Computed values

The N–Hf complex (NO–HfAl) in theta-aluminum oxide (charge state -1, S = 1/2, at the Al site coordinated by 6 O (average distance 1.93 Å) and the O site coordinated by 4 Al (average distance 1.93 Å), approximately Cs symmetry) was studied in r²SCAN on HSE06 geometries, where its spin population summed over all Al atoms equals 0.28 electrons, its spin population summed over all Hf atoms equals 0.36 electrons, its spin population summed over all N atoms equals 0.00 electrons and its spin population summed over all O atoms equals 0.37 electrons.
Within hybrid DFT (HSE06), Si on Al's site next to Zr on Al's site in wurtzite AlN in P63mc (charge +1, spin 1/2, about C1 symmetry) is found to have a spin population summed over all Al atoms of 0.15 electrons, a spin population summed over all N atoms of 0.22 electrons, a spin population summed over all Si atoms of 0.01 electrons and a spin population summed over all Zr atoms of 0.61 electrons.